Calculated properties

According to r²SCAN+rVV10, the reaction O-H* + APTES → O-Si(OEt)2(C3H8N)* + EtOH (APTES = (3-aminopropyl)triethoxysilane) on methylated amorphous SiO2 (a model of SiOCH), with 2.8 Si-CH3 and 1.4 OH per nm² (1.45 nm² cell) (remark: one patch of a glass that a learned potential made; the slab may have a lower form) has a H–O separation at the saddle point for the bond that forms of 1.06 Å, a Si–O separation at the saddle point for the bond that forms of 2.30 Å, an O–H separation at the saddle point for the bond that breaks of 1.39 Å, a Si–O separation at the saddle point for the bond that breaks of 1.92 Å, a lower limit on the imaginary-mode wavenumber at the TS of 130 cm-1 and a ZPE correction to E_TS (reference: separated reactants) of 0.08 eV.